Calculated properties

compound	symmetry	case	method	electronic DOS in a window of about ±0.4 eV centered on the Fermi energy [states/eV per atom]	strain energy per atom [meV atom⁻¹]	avg. in-plane stress (+ = tension) [GPa]
monoclinic Ti3Mo5CN7	#8	+3.6% biaxial strain parallel to (010)	PBE	0.393	51.16	22.03